First-principles data

Within r²SCAN, SiO₂ (P2₁/c, No. 14) (-2.25% biaxial strain in the (100) plane, other dimensions held) is found to have a hole conductivity effective mass (directional harmonic mean) of 2.622 m_0, an E_strain of 2.066 meV per atom and a direction-averaged in-plane stress σip (positive for tension) of -1.031 GPa. ZnAg₂Br₂I₂ (P1, No. 1) was studied in GFN1-xTB (tight binding), where its θD from the mean sound velocity equals 116.2 K. Within r²SCAN, CoFe₃Si₄ (R3, No. 146) (+1.2% biaxial strain in the (0001) plane) (remark: doubtful) is found to have an E_strain of 4.239 meV per atom and a direction-averaged in-plane stress σip (positive for tension) of 5.201 GPa. Within TPSS, ZnMg₃CsPAs₂ (Pmm2, No. 25) is found to have a CBM effective mass of 0.28 m_0.